NaAg₂AlCl₆ (R3), (101̄0) plane strained biaxially by +1.6% by GGA-PBEsol → hole effective mass (harmonic mean over directions) 3.563 m_0, total energy per atom referenced to zero strain 0.855 meV/atom, avg. in-plane stress (+ = tension) 0.613 GPa
Ruddlesden–Popper Sr₃Ti₂O₇, (110) plane strained biaxially by -4.5% by GGA-PBEsol → hole effective mass (harmonic mean over directions) 1.369 m_0, total energy per atom referenced to zero strain 57.38 meV/atom, avg. in-plane stress (+ = tension) -16.99 GPa
K₂AcBiS₄ (P2/m) by r²SCAN (remark: doubtful) → hole effective mass (harmonic mean over directions) 1.217 m_0
Li₂UF₈ (I4/mmm) by MGGAC → hole effective mass (harmonic mean over directions) 3.083 m_0
Mn₂RuC₆As₆ (P3̄1m) by r²SCAN (remark: not the ground state; doubtful) → hole effective mass (harmonic mean over directions) 0.978 m_0
Hg3Bi2S2Cl8 (C2/m), +1.6% biaxial strain in the (100) plane by r2SCAN+D3(BJ) (remark: doubtful) → hole effective mass (harmonic mean over directions) 1.516 m_0
LaGeTe₃ (P3̄1m) by MGGAC → hole effective mass (harmonic mean over directions) 0.753 m_0
AsS2 (C2/m), +1% uniaxial strain along [010] by optPBE-vdW → hole effective mass (harmonic mean over directions) 0.451 m_0, total energy per atom referenced to zero strain 0.490 meV/atom, uniaxial stress (+ tensile, − compressive) 0.670 GPa